Task: estimate the DFT-r2SCAN result for Ga_Al (site 1 of 6) in Al6Cu3Rh (space group P3m1) (on 1 of 18 sublattice sites).
Answer: lattice parameter a 4.138 Å, length of lattice vector c 9.976 Å, doped-site bond distance d_avg, averaged over the 11 nearest neighbours 2.769 Å and relative change in mean atomic volume 0.009 %

Task: estimate the DFT-r2SCAN result for Ni7Ti6 (space group R-3m).
Answer: lattice parameter a 4.755 Å, length of lattice vector c 25.84 Å, density 6.873 g/cc, average nearest-neighbor distance 2.480 Å and closest atom–atom distance 2.357 Å

Task: estimate the DFT-r2SCAN result for Si_Sb in Y8Sb3Te4S (space group R-3m) (on 1 of 6 sublattice sites).
Answer: lattice parameter a 8.577 Å, length of lattice vector c 21.33 Å, doped-site bond distance d_avg, averaged over the 6 nearest neighbours 2.833 Å and relative change in mean atomic volume -0.871 %

Q: What does DFT-r2SCAN give for Ge_As (next to 3 Hf and 3 Y) in Hf3Y5As8 (space group R-3m) (on 1 of 16 sublattice sites)?
A: The lattice parameter a is 7.969 Å, the length of lattice vector c is 19.64 Å, the doped-site bond distance d_avg, averaged over the 6 nearest neighbours is 2.802 Å and the relative change in mean atomic volume is 0.207 %.

Task: estimate the DFT-PBEsol result for Cd_Mg (site 1 of 2) in NiSc5Mg4 (space group P4/mmm) (with 12.5% cadmium).
Answer: lattice parameter a 3.193 Å, length of lattice vector c 20.65 Å, doped-site bond distance d_avg, averaged over the 12 nearest neighbours 3.125 Å and relative change in mean atomic volume -1.060 %

Task: estimate the DFT-r2SCAN result for Pd6MoTi (space group Pmm2).
Answer: lattice parameter a 4.503 Å, b-axis length 5.450 Å and length of lattice vector c 4.829 Å

Task: estimate the DFT-r2SCAN result for Ge substituting for Sb (next to 3 Ga and 1 In) in InGa7P6Sb2 (space group Pm) (1 in 4).
Answer: lattice parameter a 8.017 Å, b-axis length 3.924 Å, length of lattice vector c 12.11 Å, doped-site bond distance d_avg, averaged over the 4 nearest neighbours 2.457 Å and relative change in mean atomic volume -1.626 %

Q: What does DFT-r2SCAN give for Bi substituting for As in Co3AsO8 (space group R-3m) (1 in 4)?
A: The lattice parameter a is 5.585 Å, the length of lattice vector c is 14.16 Å, the doped-site bond distance d_avg, averaged over the 6 nearest neighbours is 2.145 Å and the relative change in mean atomic volume is 3.441 %.

Q: What does DFT-r2SCAN give for Al5InCaBa4 (space group P-6m2)?
A: The lattice parameter a is 6.031 Å and the length of lattice vector c is 10.93 Å.

Task: estimate the DFT-r2SCAN result for Pb_Al in AlNi4 (space group C2/m) (on 1 of 6 sublattice sites).
Answer: lattice parameter a 7.881 Å, b-axis length 3.596 Å, length of lattice vector c 5.569 Å, doped-site bond distance d_avg, averaged over the 12 nearest neighbours 2.601 Å and relative change in mean atomic volume 2.928 %

Q: What does DFT-r2SCAN give for InTi3 (space group Pm-3n)?
A: The lattice parameter a is 5.233 Å.

Task: estimate the DFT-r2SCAN result for Hg_Al in AlNi5 (space group P-62m) (on 1 of 6 sublattice sites).
Answer: lattice parameter a 4.339 Å, length of lattice vector c 4.070 Å, doped-site bond distance d_avg, averaged over the 12 nearest neighbours 2.582 Å and relative change in mean atomic volume 1.985 %

Q: What does DFT-r2SCAN give for Ge_Al (site 1 of 3) in Al5NiPd4 (space group P4/mmm) (on 1 of 20 sublattice sites)?
A: The lattice parameter a is 3.008 Å, the length of lattice vector c is 15.22 Å, the doped-site bond distance d_avg, averaged over the 8 nearest neighbours is 2.658 Å and the relative change in mean atomic volume is 0.348 %.

Task: estimate the DFT-r2SCAN result for Ge_Sn in SnRh7 (space group Fm-3m) (on 1 of 4 sublattice sites).
Answer: lattice parameter a 7.690 Å, doped-site bond distance d_avg, averaged over the 12 nearest neighbours 2.676 Å and relative change in mean atomic volume -1.091 %

Task: estimate the DFT-r2SCAN result for N_P (site 4 of 5) in AlGa5P5As (space group P1) (on 1 of 10 sublattice sites).
Answer: lattice parameter a 3.824 Å, b-axis length 6.733 Å, length of lattice vector c 10.10 Å, doped-site bond distance d_avg, averaged over the 4 nearest neighbours 2.046 Å and relative change in mean atomic volume -4.016 %

Task: estimate the DFT-HSE06 result for Cd_Al in GeAl2O4 (space group Ama2) (on 1 of 12 sublattice sites).
Answer: lattice parameter a 8.176 Å, b-axis length 9.690 Å, length of lattice vector c 4.994 Å, doped-site bond distance d_avg, averaged over the 4 nearest neighbours 2.160 Å and relative change in mean atomic volume 1.986 %